Simulation summary

| crystal | symmetry | theory | formation energy [eV atom⁻¹] |
|---|---|---|---|
| Sn3ZrSi4S2O14 | Pm, no. 6 | GGA-PBE | -2.01 |